First-principles data

Compound; System; Theory; Remark; Initial-state part of the Co 2p3/2 shift (relative to Co bonded to 7 C in gaseous CoCp(CO)2) [eV]
hydroxylated α-cristobalite SiO2(101) (single silanols, 4.9 OH/nm²); "Co atom (in CoHO2; bonded to O, and to 2 O of the surface) of the adsorbed product of the step O-Co(C5H5)* + H2O2 → O-Co(OOH)* + CpH (earlier: CoCp2 binds at O-H and loses Cp as CpH), areal coverage of 0.61 per square nanometer"; r2SCAN ΔSCF on r2SCAN+rVV10 geometries; "not checked against measurements; the product may have lower forms; about the mean of a spin-split line; functionals disagree widely; less sure for a transition metal in a compound"; 0.27